compound & space group & method & result & expt. \\
\hline
CrVF$_{7}$ & C2 & r²SCAN+U+rVV10 & computed direct band gap 1.61 eV & - \\
kotulskite (PdTe) & P63/mmc & DFT-r2SCAN & density ρ 8.94 g/cm^3; signed distance to the hull of all other phases (positive above) 23 meV/atom; crystal binding energy relative to isolated atoms 3.54 eV atom⁻¹; N(E$_{F}$) 0.53 per eV per atom & density 9.18 g/cm³ (kotulskite, nickeline type), cohesive energy 626 kJ/mol (heats of formation) \\
Li$_{2}$GeIrO$_{6}$ & R3 & DFT-r2SCAN & bulk modulus B$_{0}$ 95 GPa & - \\
VFe$_{2}$Ir & P4/mmm & DFT-r2SCAN & net magnetic moment μ 0.92 μB/atom & - \\